First-principles data

DD-PBE0 on r2SCAN geometries run on single Ga impurity in porous organosilicate glass (SiCOH) with methyl groups numbering two-thirds of the Si atoms, charge +1, Fermi level at mid-gap, mean over cells' lowest sites (remark: not checked against measurements; the glass is a bond-switching model) finished: solution energy (against a free Ga atom) = -2.03 eV
RPBE + harmonic transition-state theory on rescaled rev-vdW-DF2 geometries and vibrations run on inward transport of hydrogen atoms at the (111)-oriented rhodium surface, the most weakly bound atom of an adsorbed layer of 10.6 H atoms/nm² (6 per cell), with the others left on the surface, from its most stable site up to 2.15 Å deep to that 2.15 to 4.3 Å deep, no tunneling (remark: not checked against measurements) finished: log10 of the rate constant in s⁻¹ (200 °C) = 6.9, log10 of the rate constant in s⁻¹ (300 °C) = 7.9, log10 of the rate constant in s⁻¹ (400 °C) = 8.7
DFT-r2SCAN run on amorphous In-Ga-Zn-O (In:Ga:Zn = 1:3:2), O atom (bonded to 1 In and 2 Zn at 1.92 to 2.01 Å), defect-free, quenched sample 1 (remark: such values missed their lab check; a learned potential made the glass) finished: quadrupole coupling C_Q of ¹⁷O = 5.28 MHz, field-gradient asymmetry η = 0.59
r2SCAN+rVV10 run on Hf₀.₅Zr₀.₅O₂:Ca (Pca2₁, 3.12% cation-site substitution, 1.56% of O sites vacant for charge balance), (001) film at +3% biaxial strain, one quasi-random Zr16Hf15CaO63 cell, single domain, axis 1 the long one and 3 along the polarization as counted from fluorite (remark: not checked against measurements) finished: elastic constant C11 = 147 GPa, elastic constant C22 = 333 GPa, elastic constant C33 = 328 GPa, elastic constant C23 = 94 GPa, elastic constant C13 = 41 GPa, elastic constant C12 = 22 GPa
DFT-r2SCAN run on hexagonal SiC [No. 186], 4H polytype, in hydrostatic tension (remark: on a k-mesh that may miss the band edges) finished: calculated band gap (at 0% mean linear strain) = 2.61 eV, calculated band gap (at 0.8% mean linear strain) = 2.60 eV, calculated band gap (at 2% mean linear strain) = 2.57 eV, calculated band gap (at 4% mean linear strain) = 2.53 eV, calculated band gap (at 6% mean linear strain) = 2.48 eV, calculated band gap (at 8% mean linear strain) = 2.42 eV
transition-state theory on optB88-vdW//r2SCAN+rVV10 run on bare Pt(111), reaction MoO2Cl2 → MoO2Cl* + Cl* at a full inhibitor layer of (dimethylamino)trimethylsilane (bound by SiMe3(NMe2) → SiC5H14N* + ½ H2; 1.8 per nm²), 1.67 nm² cell, gas at 10 Pa (remark: not checked against measurements; the product can fall back, so it assumes a further step that takes 1 s; with estimated vibrations) finished: log10 of the net rate per site in s⁻¹, ignoring competing reactions (250 °C) = -5.7, log10 of the net rate per site in s⁻¹, ignoring competing reactions (400 °C) = -7.3, log10 of the net rate per site in s⁻¹, ignoring competing reactions (550 °C) = -8.3
optB88-vdW//rev-vdW-DF2 run on Al(N(CH3)2)2F adsorbed on Al/Ir-terminated IrAl(110) (remark: the same calculation in rev-vdW-DF2 missed its lab check on binding energies) finished: harmonic free energy of adsorption at 10 Pa (200 °C) = -1.55 eV, harmonic free energy of adsorption at 10 Pa (300 °C) = -1.23 eV, harmonic free energy of adsorption at 10 Pa (400 °C) = -0.92 eV
r2SCAN with semicore states run on InGaZnO₄ (amorphous, quench rate = 3 K/ps), Zn atom (bonded to 4 O at 1.93 to 2.05 Å), defect-free, quenched sample 3 (remark: such values missed their lab check; a learned potential made the glass) finished: quadrupole coupling C_Q of ⁶⁷Zn = 29.8 MHz